First-principles data

When N substituting for O (next to 2 Ir) in Ba3CaIr2O9 in P-3m1 (3.7% N) is calculated with HISS, the density of states within about 0.4 eV of the Fermi level is 0.015 states/eV per atom, the net spin moment of the cell is 9 μB and the largest spin moment on one atom is 1.230 μB.
We ran optB88-vdW on Zr substituting for La (next to 4 Al and 4 Mg) in MgLa3Al2 in P-3m1 (1 in 18) (remark: doubtful: it includes the strain energy of another functional's geometry) and found that its substitution energy is 0.48 eV.